First-principles data

MACE-MPA-0 (machine-learned potential) predicts that CsMnVCl6 [P312, trigonal] has a minimum optical phonon frequency ω_min at the Γ point (imaginary modes negative) of 42.60 cm^-1.